Simulation summary

calcium- and silicon-codoped wurtzite AlN, with 8.33% and 8.33% of cation sites occupied, respectively, (0001) film at +2% biaxial strain, one quasi-random Al40Ca4Si4N48 cell, single domain by r2SCAN+rVV10 (remark: not checked against measurements) -> elastic constant C11 323 GPa, elastic constant C12 108 GPa, elastic constant C13 108 GPa, elastic constant C33 285 GPa, elastic constant C44 113 GPa